{"formula": "W2Nb2V3CrC6", "sg": "Pm", "xc": "HSE06", "remark": "doubtful: the cells may be in different spin or electronic states, so their differences needn't come from the stated change", "ΔE_mix vs. R3m WNbV2C3 and R3m WNbCr2C3 [meV/atom]": 18.62}